First-principles data

crystal & symmetry & system & functional & remark & result & measured \\
\hline
monoclinic Sc2Ti2N3 & C2/m & (31-1) face & r²SCAN & - & r²SCAN ΔE_ads(H) -0.99 eV; r²SCAN adsorption energy of OH -2.298 eV; atomic hydrogen adsorption energy minus OH adsorption energy from the r²SCAN meta-GGA 1.31 eV & - \\
orthorhombic Mn2Fe3Al3 & Immm & - & r²SCAN & - & maximum magnetic moment on an individual atom 3.37 μB; μ_0M_s 0.00 T; Fermi-level spin polarization magnitude 0.00 % & - \\
PdPt7 & Fm-3m & (111) surface & r²SCAN & - & surface energy γ 1.68 J m-2 & - \\
orthorhombic TaI2Cl2 & Immm & - & the study of doping limits (r2SCAN+rVV10, against HSE06's band edges) & - & E_CBM − E_pin for n-type doping -0.19 eV & - \\
cubic Hf2TcIn & Fm-3m & - & r2SCAN+rVV10 & with most of the surface rearranged & average surface energy γ_avg of the Wulff particle 1.84 J m-2; particle flatness (Wulff model) 1; elongation of the equilibrium crystal habit 1; Wadell sphericity of the Wulff polyhedron 0.96; formation energy ΔEf for a 5 nm crystallite -0.011 eV atom⁻¹ & - \\
cubic ordered Mg0.75Zn0.25Se & P-43m & carriers: holes & PBEsol, with HSE06's band energies & - & mobility of holes along the most favourable axis, computed using full matrix elements 21 cm²/(V s); p-type weighted mobility μp(md*/m0)^(3/2) 51 cm²/(V s); momentum relaxation time τm for holes 14 fs; abs(S) at nh = 10¹⁸ cm⁻³ (same model) 520 μV K⁻¹; acoustic scattering fraction of the p-type resistivity ρac/ρ (nearest 5%) 15 %; hole density-of-states effective mass (HSE06 bands) 1.78 mₑ & - \\
PdBi & P63/mmc & (20-21) surface & r²SCAN & - & work function φ 4.28 eV & - \\
orthorhombic Sr4Zn3Al & Pmm2 & - & r²SCAN & - & net magnetization 0.09 μB/atom & - \\
ZnAu2SnTeS3 & Cm & - & r2SCAN+rVV10 & - & theoretical density 6.86 g/cm3; energy relative to competing phases 211 meV/atom; cohesive energy per atom 3.31 eV atom⁻¹ & - \\
tetragonal AgZn2GaSe4 & I-42m & - & DD-RSH-CAM with spin-orbit coupling & - & calculated bandgap 2.32 eV & - \\
triclinic Fe2P2O7 & P-1 & - & HSE06 & - & calculated direct band gap 4.24 eV; theoretical density 3.76 g/cm3; energy relative to competing phases -11 meV/atom & - \\
orthorhombic YF3 & Pnma & interstitial Ag (Ag_i) & the study of a defect (r2SCAN, against HSE06's band edges) & - & ΔEf of the defect at midgap under optimal growth conditions for its formation 4.48 eV; ΔEf of the interstitial (EF at mid-gap, μ of the pure element) 4.48 eV & - \\
γ-Mg2GeO4 & - & - & evGW0 & - & calculated bandgap 6.94 eV & Mg2GeO4 (spinel, Fd-3m): optical gap 5.1 eV (film, spectroscopic ellipsometry) \\
trigonal Sr2Bi2S5 & P-3m1 & neutral vacant S site (VS) & r²SCAN & - & total magnetic moment change ΔM upon vacancy formation 0.00 μB & - \\
In32P31N & P-43m & (311) surface & r2SCAN+rVV10 & - & surface energy γ 1.04 J m-2 & - \\
trigonal PtAgBi2 & P-3m1 & (02-21) face & r2SCAN+rVV10 & - & work function φ 4.26 eV & - \\